Simulation summary

At the B3LYP-D4/C-PCM level, the second intermediate in the aqueous cleavage of the Sn-O bond of Sn(OH)3-OSn(OH)3 (a cluster model of SnO2) by F⁻ (4 further explicit waters, etchant at 1 mol/L, a path on which the metal first binds the new group; at this point: with the bond whole and a new group other than water on the metal) shows a Sn–O_LG distance (LG: leaving group) of 2.127 Å, a new Sn–F bond length of 2.028 Å and an angle of the new bond relative to the bond to the leaving group of 169 °. At the B3LYP-D4/C-PCM level, the third transition state in the aqueous cleavage of the Sn-O bond of Sn(OH)3-OSi(OH)3 (a cluster model of a silicate of Sn) by HF with H3O⁺ (3 further explicit waters, etchant at 1 mol/L, its parts already together, a path on which the metal first binds the new group; at this point: Sn-O breaks) shows a Sn–O_LG distance (LG: leaving group) of 3.248 Å and an absolute value of the imaginary frequency of 59 cm^-1. According to B3LYP-D4/C-PCM, the third transition state in the aqueous cleavage of the Sn-O bond of Sn(CH3)(OH)2-OSn(OH)2CH3 (a cluster model of a tin-oxo resist) by H2PO4⁻ (3 further explicit waters, etchant at 1 mol/L, a path on which the metal first binds the new group; at this point: Sn-O breaks) has a Sn–O_LG distance (LG: leaving group) of 3.104 Å and an absolute value of the imaginary frequency of 125 cm^-1. According to ωB97X-D3(BJ), gaseous SnOF⁺ (singlet, cation of: fluorooxotin) (remark: a ground state's spin is unsure) has a Sn-O internuclear distance of 1.774 Å, a Sn-F internuclear distance of 1.829 Å and a ∠F–Sn–O of 180 °. At the B3LYP-D4/C-PCM level, the aqueous Sn–O cleavage intermediate of Sn(OH)3-OSn(OH)3 (cluster model for SnO2) with HBr as the attacking reagent (3 further explicit waters, etchant at 1 mol/L, its parts already together, a path on which the metal first binds the new group; at this point: with the bond whole and a new group other than water on the metal) shows a Sn–O_LG distance (LG: leaving group) of 2.125 Å, a new Sn–Br bond length of 2.599 Å and an angle of the new bond relative to the bond to the leaving group of 90 °. At the B3LYP-D4/C-PCM level, the first intermediate in the aqueous cleavage of the Sn-O bond of Sn(CH3)(OH)2-OSn(OH)2CH3 (a cluster model of a tin-oxo resist) by two HF (3 further explicit waters, etchant at 1 mol/L, its parts already together, a path on which the metal first binds the new group; at this point: with the bond whole and a new group other than water on the metal) shows a Sn–O_LG distance (LG: leaving group) of 2.079 Å, a new Sn–F bond length of 2.083 Å and an angle of the new bond relative to the bond to the leaving group of 86 °. At the B3LYP-D4/C-PCM level, the fourth transition state in the aqueous cleavage of the Sn-O bond of Sn(OH)3-OSn(OH)3 (a cluster model of SnO2) by HF2⁻ (1 further explicit water, etchant at 1 mol/L, a path on which the metal first binds the new group; at this point: Sn-O breaks) shows a Sn–O_LG distance (LG: leaving group) of 3.257 Å and an absolute value of the imaginary frequency of 60 cm^-1. At the B3LYP-D4/C-PCM level, the transition state in the aqueous cleavage of the Sn-O bond of Sn(OH)2F-OSn(OH)3 (a cluster model of SnO2) by OH⁻ (3 further explicit waters, etchant at 1 mol/L, hydrolysis; at this point: Sn-O breaks) shows a Sn–O_LG distance (LG: leaving group) of 2.997 Å and an absolute value of the imaginary frequency of 86 cm^-1. At the B3LYP-D4/C-PCM level, the third transition state in the aqueous cleavage of the Sn-O bond of Sn(CH3)(OH)2-OSn(OH)2CH3 (a cluster model of a tin-oxo resist) by oxalic acid (3 further explicit waters, etchant at 1 mol/L, a path on which the metal first binds the new group; at this point: 2 H transfers) shows a Sn–O_LG distance (LG: leaving group) of 2.074 Å and an absolute value of the imaginary frequency of 467 cm^-1. According to ωB97X-D3(BJ), gaseous Sn(OtBu) (name: (tert-butoxo)tin) has a Sn-O internuclear distance of 1.970 Å. At the B3LYP-D4/C-PCM level, the first transition state in the aqueous cleavage of the Sn-O bond of Sn(OH)3-OSn(OH)2CH3 (a cluster model of a tin-oxo resist) by HCl (3 further explicit waters, etchant at 1 mol/L, its parts already together, a path on which the metal first binds the new group; at this point: Sn-Cl forms) shows a Sn–O_LG distance (LG: leaving group) of 2.227 Å, an absolute value of the imaginary frequency of 67 cm^-1, an interatomic distance r(Sn-Cl) for the developing bond of 3.415 Å and a ∠(forming bond, bond to LG) of 62 °. According to B3LYP-D4/C-PCM, the intermediate in the aqueous cleavage of the Sn-O bond of Sn(OH)3-OIn(OH)2(H2O) (a cluster model of an oxide of In, Ga, Zn or Sn, such as IGZO or ITO) by oxalic acid (3 further explicit waters, etchant at 1 mol/L, a path on which the metal first binds the new group; at this point: with the bond whole and a new group other than water on the metal) has a Sn–O_LG distance (LG: leaving group) of 2.123 Å. At the B3LYP-D4/C-PCM level, the second intermediate in the aqueous cleavage of the Sn-O bond of Sn(OH)3-OSi(OH)3 (a cluster model of a silicate of Sn) by H2O2 (keeping its O-O bond) (3 further explicit waters, etchant at 1 mol/L, a path on which the metal first binds the new group; at this point: with the bond whole and a new group other than water on the metal) shows a Sn–O_LG distance (LG: leaving group) of 2.328 Å. According to B3LYP-D4/C-PCM, the first intermediate in the aqueous cleavage of the Sn-O bond of Sn(CH3)(OH)2-OSn(OH)2CH3 (a cluster model of a tin-oxo resist) by oxalic acid (3 further explicit waters, etchant at 1 mol/L, a path on which the metal first binds the new group; at this point: with the bond whole and a new group other than water on the metal) has a Sn–O_LG distance (LG: leaving group) of 1.962 Å. At the B3LYP-D4/C-PCM level, the intermediate in the aqueous cleavage of the Sn-O bond of Sn(CH3)(OH)2-OSn(OH)2CH3 (a cluster model of a tin-oxo resist) by HCl (3 further explicit waters, etchant at 1 mol/L, its parts already together, a path on which the metal first binds the new group; at this point: with the bond whole and a new group other than water on the metal) shows a Sn–O_LG distance (LG: leaving group) of 2.219 Å, a new Sn–Cl bond length of 2.519 Å and an angle of the new bond relative to the bond to the leaving group of 168 °. At the B3LYP-D4/C-PCM level, the second transition state in the aqueous cleavage of the Sn-O bond of Sn(OH)3-OIn(OH)2(H2O) (a cluster model of an oxide of In, Ga, Zn or Sn, such as IGZO or ITO) by F⁻ (3 further explicit waters, etchant at 1 mol/L, a path on which the metal first binds the new group; at this point: Sn-O breaks) shows a Sn–O_LG distance (LG: leaving group) of 3.085 Å and an absolute value of the imaginary frequency of 89 cm^-1.